Calculated properties

At the r2SCAN+rVV10 level, polar orthorhombic Hf0.5Zr0.5O2 (space group Pca2_1) with 6.25% of the cations replaced by Al and 6.25% by Ta ((001) film at 0% biaxial strain, one quasi-random Hf14Zr14Al2Ta2O64 cell, single domain, axis 1 the long one and 3 along the polarization as counted from fluorite) (remark: not checked against measurements) shows an e33 piezoelectric coefficient of -1.64 C/m², an e31 piezoelectric coefficient of -2.33 C/m², an e32 piezoelectric coefficient of -1.82 C/m², an e15 piezoelectric coefficient of -0.39 C/m² and an e24 piezoelectric coefficient of 0.72 C/m².
At the HSE06 level, Pca21-phase Hf0.5Zr0.5O2 with strontium on 3.12% of its cation sites, 1.56% of its O sites vacant to compensate and a further 3.12% vacant without compensation (stress-free, one quasi-random Zr16Hf15SrO61 cell, single domain, axis 1 the long one and 3 along the polarization as counted from fluorite) (remark: not checked against measurements) shows an e33 piezoelectric coefficient of -1.00 C/m², an e31 piezoelectric coefficient of -1.07 C/m², an e32 piezoelectric coefficient of -1.18 C/m², an e15 piezoelectric coefficient of 0.06 C/m² and an e24 piezoelectric coefficient of 0.68 C/m².
According to HSE06, Sr-Sn co-doped wurtzite GaN with 8.33% Sr and 8.33% Sn on the cation sites (stress-free, one quasi-random Ga40Sr4Sn4N48 cell, single domain) (remark: not checked against measurements) has an e33 piezoelectric coefficient of 0.76 C/m², an e31 piezoelectric coefficient of -0.39 C/m², an e15 piezoelectric coefficient of -0.33 C/m² and a thin-film piezoelectric stress constant e31,f (clamped) of -0.63 C/m².
At the r2SCAN level, polar orthorhombic HfO2 (space group Pca2_1) with 6.25% of the cations replaced by Sr and 12.5% by Nb (stress-free, one quasi-random Hf26Nb4Sr2O64 cell, single domain, axis 1 the long one and 3 along the polarization as counted from fluorite) (remark: not checked against measurements) shows an e33 piezoelectric coefficient of -1.24 C/m², an e31 piezoelectric coefficient of -2.77 C/m², an e32 piezoelectric coefficient of -1.95 C/m², an e15 piezoelectric coefficient of -0.28 C/m² and an e24 piezoelectric coefficient of 0.81 C/m².
According to HSE06, wurtzite GaN with Cr on 25% of the cation sites (stress-free, one quasi-random Ga36Cr12N48 cell, single domain) (remark: not checked against measurements; an electronic state is unsure) has an e33 piezoelectric coefficient of 1.16 C/m², an e31 piezoelectric coefficient of -0.40 C/m², an e15 piezoelectric coefficient of -0.01 C/m² and a thin-film piezoelectric stress constant e31,f (clamped) of -0.86 C/m².
At the r2SCAN level, polar orthorhombic (Pca21) ZrO2 with Nd on 6.25% of the cation sites and compensating vacancies on 1.56% of the O sites ((001) film at 0% biaxial strain, one quasi-random Zr30Nd2O63 cell, single domain, axis 1 the long one and 3 along the polarization as counted from fluorite) (remark: not checked against measurements) shows an e33 piezoelectric coefficient of -1.50 C/m², an e31 piezoelectric coefficient of -1.78 C/m², an e32 piezoelectric coefficient of -1.87 C/m², an e15 piezoelectric coefficient of -0.31 C/m² and an e24 piezoelectric coefficient of 0.69 C/m².
According to r2SCAN+rVV10, polar orthorhombic HfO2 (space group Pca2_1) with 6.25% of the cations replaced by Sr and 6.25% by Mo (stress-free, one quasi-random Hf28Sr2Mo2O64 cell, single domain, axis 1 the long one and 3 along the polarization as counted from fluorite) (remark: not checked against measurements) has an e33 piezoelectric coefficient of -1.82 C/m², an e31 piezoelectric coefficient of -2.51 C/m², an e32 piezoelectric coefficient of -1.80 C/m², an e15 piezoelectric coefficient of -0.30 C/m² and an e24 piezoelectric coefficient of 0.72 C/m².
At the LDA level, aluminum- and titanium-doped Pca2_1 Hf0.5Zr0.5O2 with the two dopants on 6.25% and 3.12% of the cation sites respectively and 1.56% of the O sites vacant for charge compensation (stress-free, one quasi-random Zr15Hf14Al2TiO63 cell, single domain, axis 1 the long one and 3 along the polarization as counted from fluorite) (remark: not checked against measurements) shows an e33 piezoelectric coefficient of -1.40 C/m², an e31 piezoelectric coefficient of -1.14 C/m², an e32 piezoelectric coefficient of -1.46 C/m², an e15 piezoelectric coefficient of -0.13 C/m² and an e24 piezoelectric coefficient of 0.98 C/m².